{"compound": "Li + S system (two neutral atoms in free space)", "system": "lowest state found, head-on (180° c.m. scattering), c.m. energies", "method": "scalar-relativistic CCSD(T)", "remark": "not checked against measurements; less sure, as one determinant describes the pair poorly", "r_min(E = 1000 eV) [angstrom]": 0.2217}
{"compound": "an isolated pair of neutral C and Hg atoms", "system": "lowest electronic state found, head-on collision, by centre-of-mass energy", "method": "scalar-relativistic Hartree-Fock", "remark": "not checked against measurements", "r_min(E = 1000 eV) [angstrom]": 0.4574, "r_min(E = 3000 eV) [angstrom]": 0.3031}
{"compound": "Zr + Hg system (two neutral atoms in free space)", "system": "lowest state found, head-on (180° c.m. scattering), c.m. energies", "method": "scalar-relativistic ωB97M-V", "remark": "not checked against measurements", "r_min(E = 1000 eV) [angstrom]": 0.732, "r_min(E = 3000 eV) [angstrom]": 0.533}
{"compound": "Os + Au system (two neutral atoms in free space)", "system": "lowest state found, head-on (180° c.m. scattering), c.m. energies", "method": "scalar-relativistic PBE0", "remark": "not checked against measurements; lacks spin-orbit coupling, which matters here", "r_min(E = 1 eV) [angstrom]": 2.009, "r_min(E = 3 eV) [angstrom]": 1.914, "r_min(E = 10 eV) [angstrom]": 1.734, "r_min(E = 30 eV) [angstrom]": 1.513, "r_min(E = 100 eV) [angstrom]": 1.249}
{"compound": "Se + Ir system (two neutral atoms in free space)", "system": "lowest state found, head-on (180° c.m. scattering), c.m. energies", "method": "scalar-relativistic ωB97M-V", "remark": "not checked against measurements", "r_min(E = 300 eV) [angstrom]": 0.921, "r_min(E = 1000 eV) [angstrom]": 0.682, "r_min(E = 3000 eV) [angstrom]": 0.505}
{"compound": "an isolated pair of neutral Cr and Os atoms", "system": "lowest electronic state found, head-on collision, by centre-of-mass energy", "method": "scalar-relativistic ωB97M-V", "remark": "not checked against measurements", "r_min(E = 300 eV) [angstrom]": 0.844, "r_min(E = 1000 eV) [angstrom]": 0.637, "r_min(E = 3000 eV) [angstrom]": 0.4587}
{"compound": "an isolated pair of neutral Li and Os atoms", "system": "lowest electronic state found, head-on collision, by centre-of-mass energy", "method": "scalar-relativistic MP2", "remark": "not checked against measurements", "r_min(E = 300 eV) [angstrom]": 0.534, "r_min(E = 1000 eV) [angstrom]": 0.3513, "r_min(E = 3000 eV) [angstrom]": 0.2205}
{"compound": "an isolated pair of neutral Y and I atoms", "system": "lowest electronic state found, head-on collision, by centre-of-mass energy", "method": "scalar-relativistic MP2", "remark": "not checked against measurements", "r_min(E = 1 eV) [angstrom]": 2.075, "r_min(E = 3 eV) [angstrom]": 2.000, "r_min(E = 10 eV) [angstrom]": 1.830, "r_min(E = 30 eV) [angstrom]": 1.591, "r_min(E = 300 eV) [angstrom]": 0.966, "r_min(E = 1000 eV) [angstrom]": 0.705}